{"formula": "Ba₂SbAsO₆", "sg": "Fm3̄m", "xc": "MACE-MPA-0+D3(BJ) (machine-learned potential)", "E_f [eV/atom]": -2.17}
{"formula": "CuAgZnSiS₄", "sg": "I4̄", "xc": "rSCAN", "remark": "doubtful: it includes the strain energy of another functional's geometry", "E_f [eV/atom]": -0.63}
{"formula": "MgCd₂Hg₂S₅", "sg": "Imm2", "xc": "PET-OMAD-S (machine-learned potential)", "E_f [eV/atom]": -0.61}
{"formula": "RbCsY₂Se₄", "sg": "P6̄m2", "xc": "r2SCAN meta-GGA", "E_f [eV/atom]": -2.04}